Calculated properties

SevenNet-l3i5 (machine-learned potential) predicts that CrNb3O8 in Immm, No. 71 (remark: without LO-TO splitting) has a highest zone-center phonon of 667 cm-1.

DFT (PBEsol) predicts that TiPtSi in Pnma (-1% biaxial strain in the (010) plane) has an energy relative to the unstrained cell of 3.079 meV/atom and a mean in-plane stress, positive in tension of -3.434 GPa.

PBE+D3(BJ) predicts that ordered Al0.5Ga1.5O3 in Cm, No. 8 (biaxially strained by +2% in the (010) plane) has an electron effective mass of 0.26 m_e.

Stillinger-Weber (force field) predicts that ordered HgS0.5Se0.5 in P63mc, No. 186 has an elastic constant C44 of 19.20 GPa, a Poisson's ratio (Hill average) of 0.340, a longitudinal speed of sound in a polycrystal of 3.313 km/s, a transverse speed of sound in a polycrystal of 1.632 km/s and an elastic Debye temperature of 182.8 K.